1. Ru2RhTa (I-4m2, No. 119): GGA-PBEsol (remark: doubtful) EPC constant λ 0.581
2. Al2GaN3 (Imm2, No. 44), (001) plane strained biaxially by -1%: r²SCAN a 3.090 Å, b-axis length 9.271 Å, unit-cell edge length c 4.455 Å, density 4.312 g/cm^3, ⟨d_NN⟩ 1.890 Å, shortest N–neighbor distance in the first coordination shell 1.878 Å
3. WAlYO6 (P312, No. 149): HSE06+BSE binding energy of the lowest Q = 0 exciton 0.998 eV, energy of the first bright exciton 3.795 eV, BSE refractive index at 589 nm 2.214
4. TaRhAu2 (P4/mmm), on the lattice of TaRhNi2: WC density of electronic states g(E) within roughly 0.2 eV on either side of the Fermi level 1.137 states/eV per atom, mean carrier speed at the Fermi energy 2.596 10⁵ m/s
5. AsAt3 (R-3), at 3 GPa: B1WC theoretical electronic band gap 2.03 eV
6. zinc-blende mercury sulfide, (001) plane strained biaxially by +1%: PET-OMAD-S+D3(BJ) (machine-learned potential) strain energy E_s 0.431 meV/atom, direction-averaged in-plane stress σ_ip (positive for tension) 0.273 GPa
7. AlGaScN3 (Imm2, No. 44), -0.75% [010] uniaxial strain: revPBE0 theoretical electronic band gap 3.70 eV
8. Ca3BaO4 (P63/mmc, No. 194): rigid-ion Morse (force field) B_0 85 GPa
9. BiMg2Na3O6 (C2/m, No. 12): r²SCAN (remark: doubtful) hole effective mass (harmonic mean over directions) 2.994 m₀
10. Al2AuTi3 (P4/mmm, No. 123): EAM (force field) frequency of the lowest Γ-point optical mode (negative values denote imaginary frequencies) 50.63 cm⁻¹
11. In2SSe2 (C2/m): TASK theoretical electronic band gap 1.30 eV
12. CdSrBaSb2 (Cm, No. 8): SevenNet-0 (machine-learned potential) (remark: doubtful: it relaxed to a cell whose proportions differ from the given one's by over 8%) B_0 24 GPa
13. Mg2Sr3BaAs4 (Cm, No. 8): r²SCAN (remark: doubtful) m_e* 0.20 m₀
14. Ag3AuTi2 (P4mm, No. 99): PET-OMat-S (machine-learned potential) frequency of the lowest Γ-point optical mode (negative values denote imaginary frequencies) 76.29 cm⁻¹
15. Au2YMg (P4/mmm, No. 123): optB88-vdW theoretical electronic band gap 0.00 eV
16. Rb4Br2IClF4 (Amm2, No. 38), at the lattice parameters of Cs4Br2IClF4: GGA-PBEsol (remark: without LO-TO splitting) top zone-centre optical mode 337 cm⁻¹
17. Ga2Rh3Mo (P4/mmm, No. 123): PET-OMat-S (machine-learned potential) V/N 14.2 Å³/atom
18. HfIr (P4/mmm): vdW-DF3-opt1 E_f -0.92 eV atom⁻¹; vs experiment: HfIr (phase not stated): formation enthalpy = -196.1 kJ/mol, or -1.016 eV/atom (crystal structure not reported)
19. Si2Ge3C (Imm2, No. 44), (001) plane strained biaxially by -0.5%: r²SCAN (remark: without LO-TO splitting) top zone-centre optical mode 655 cm⁻¹
20. AgCaSeCl (R-3m, No. 166): rVV10 frequency of the lowest Γ-point optical mode (negative values denote imaginary frequencies) 49.86 cm⁻¹
21. Hf3S2Se3Te (P3m1, No. 156), (0001) plane strained biaxially by -2.4%: HSE06+D3(BJ) density of electronic states g(E) within roughly 0.2 eV on either side of the Fermi level 0.139 states/eV per atom, strain energy E_s 12.29 meV/atom, direction-averaged in-plane stress σ_ip (positive for tension) -3.323 GPa
22. Cu3Al2Mo3 (P-4m2, No. 115): r²SCAN V/N 13.9 Å³/atom
23. Sn2GeSi5 (Cmm2, No. 35): r²SCAN E_f 0.11 eV atom⁻¹
24. Na2BaP2 (I4/mmm): vdW-DF-C09 E_f -0.69 eV atom⁻¹
25. GaMn (Pm-3m, No. 221): PET-OMat-S (machine-learned potential) V/N 13.4 Å³/atom
26. AgPt (P4/nmm), on the lattice of RuPt: MACE-MPA-0 (machine-learned potential) (remark: without LO-TO splitting) top zone-centre optical mode 232 cm⁻¹
27. Hg3MgTe4 (P3m1, No. 156): BLYP frequency of the lowest Γ-point optical mode (negative values denote imaginary frequencies) 20.25 cm⁻¹
28. YLiSe2 (I41/amd, No. 141): HSE V/N 23.2 Å³/atom
29. Sr2H4SeS3 (Cm, No. 8), -2% [001] uniaxial strain: r2SCAN+rVV10 theoretical min. direct gap 3.784 eV
30. Mo4NbSi (Amm2, No. 38), +1% [001] uniaxial strain: DFT-LDA density of electronic states g(E) within roughly 0.2 eV on either side of the Fermi level 0.830 states/eV per atom
31. CdRu2Hf (P4/mmm, No. 123): PET-OMat-S (machine-learned potential) E_f -0.16 eV atom⁻¹
32. Zn4Mg2S5Se (P3m1, No. 156): evGW0@r2SCAN theoretical electronic band gap 3.41 eV